| compound | space group | case | functional | remark | result |
|---|---|---|---|---|---|
| tin lead cadmium sulfide (Sn2PbCdS4) | P4/mmm, no. 123 | - | PET-MAD-S 1.6 (machine-learned potential) | - | G_VRH 26.96 GPa; polycrystalline Young's modulus (Hill) 70.08 GPa; maximum zone-centre vibrational frequency of the computational cell 148.7 cm-1; νH 0.300; longitudinal acoustic velocity (polycrystalline average) 4.005 km/s; S-wave velocity of the polycrystalline material 2.142 km/s |
| CaGeO3 perovskite | Pnma, no. 62 | substitutional vanadium impurity at the Ge site, 1 in 8 | r²SCAN+rVV10 | - | substitution energy -2.61 eV |
| rubidium uranium oxide (Rb2UO4) | I4/mmm, no. 139 | (1 0 0) surface, 4.3 Å film | r2SCAN | - | IP 4.01 eV |
| Ca2MgIn3Zn8 | P-4m2 | - | PET-MAD-S 1.6 (machine-learned potential) | - | maximum zone-centre vibrational frequency of the computational cell 302.6 cm-1 |
| VFeGa intermetallic | I4mm, no. 107 | (1 1 0) surface, 6.0 Å film | r2SCAN | - | workfunction 4.74 eV |
| barium hafnium oxide (Ba2Hf3O8) | C2/m, no. 12 | (1 1 0) surface, 17.1 Å film | PBEsol | - | IP 4.97 eV |
| sodium beryllium phosphide (NaBeP) | P4/nmm, no. 129 | (1 0 0) surface, 7.5 Å film | r2SCAN | - | calculated direct band gap 1.636 eV |
| strontium bismuth oxide (Sr2Bi2O5) | Pnma, no. 62 | Cd_Bi center (site 2 of 2), 1 in 8 | SevenNet-l3i5 (machine-learned potential) | - | substitution energy 2.09 eV |
| PbO2 | Pnma | (001) surface, 11.3 Å film | PBEsol | - | electron affinity χ 7.44 eV |
| ScAg8Zn2 intermetallic | C2/m, no. 12 | (1 1 0) surface, 11.9 Å film | r²SCAN+SOC | doubtful: it includes the strain energy of another functional's geometry | surface energy per unit area 1.25 J m⁻² |
| strontium copper germanide (SrCuGe2) | P2_1/m, no. 11 | - | HSE06 | - | density of electronic states g(E) within roughly 0.4 eV on either side of the Fermi level 0.268 states/eV per atom |
| sodium phosphide (NaP) | - | (001)-oriented film, about 10 Å thick, with K for the outermost Na | PBEsol | - | mean NN distance 2.583 angstrom; vertical height h between the lowest and highest atoms 9.908 angstrom; nearest-neighbor distance between a substituted site and the rest of the film 3.058 angstrom |
| titanium gold indium carbide (Ti4AuInC2) | P-6m2, no. 187 | Pb_In center, 1 in 4 | rev-vdW-DF2 | - | density of electronic states g(E) within roughly 0.4 eV on either side of the Fermi level 0.611 states/eV per atom |
| Mg2Rh5B2Ge | P4/mbm | Al substituting for Ge, 1 in 4 | HSE06 | - | density of electronic states g(E) within roughly 0.4 eV on either side of the Fermi level 0.160 states/eV per atom |
| ordered In0.875Al0.125N | P3m1, no. 156 | O_i (q = 0) center, 48-atom cell | r2SCAN | - | maximum host-atom displacement Δr_max 0.682 angstrom |
| Th2Al2C3 | Pnnm | (010) surface, 5.8 Å film | r²SCAN+SOC | - | IP 3.32 eV |
| chalcopyrite CdSiAs2 | I-42d, no. 122 | Ga_Cd center, 25% Ga | r2SCAN | - | lattice parameter along the a axis 5.914 angstrom; c-axis length 10.83 angstrom; ⟨dNN⟩ (dopant site, 4-fold coordination) 2.530 angstrom; volume change per atom -1.177 % |
| niobium vanadium iodide (NbVI6) | P-31m, no. 162 | - | PBE0 | - | largest local magnetic moment (spin contribution) 2.549 μB |
| chromium vanadium molybdenum nitride (CrV2MoN4) | P3m1, no. 156 | (11-20) surface, 4.1 Å film | PBEsol | - | surface energy per unit area 3.01 J m⁻² |
| Ti8Si2CN3 | Cm, no. 8 | - | HSE06 | - | formation energy from the elements -1.29 eV/atom |
| ScNiAl4 | P21/m | Hg substituting for Al (4-fold site), 1 in 16 | HSE06 | - | substitution energy 1.07 eV |
| calcium ruthenium cobalt boride (Ca2Ru3CoB4) | P-4m2, no. 115 | Pd_Ru center (site 3 of 3), 1 in 12 | PET-OMAD-S (machine-learned potential) | - | substitution energy -0.27 eV |
| MoReSn2S8 | P-6m2 | - | optB88-vdW | - | density of electronic states g(E) within roughly 0.4 eV on either side of the Fermi level 0.249 states/eV per atom |
| ordered Sc2CuGa0.5Al0.5 | R-3m, no. 166 | Pb_Al center, 1 in 4 | r²SCAN+SOC | doubtful: it includes the strain energy of another functional's geometry | substitution energy -0.01 eV |